Computed values

Sr₆TiO₈ in Fm3̄m, cubic by DD-PBE0+SOC -> calculated Eg 5.74 eV